Computed values

## cubic LiZnP (lithium zinc phosphide) (F4̄3m), -2% biaxial strain parallel to (111)
DFT-r2SCAN results
strain energy: 7.420 meV atom⁻¹
mean in-plane stress (negative in compression): -3.776 GPa

## CsIF2 (P63/mmc)
DFT-PBEsol results
remark: without LO-TO splitting
highest-frequency Γ mode without LO–TO splitting: 463 cm⁻¹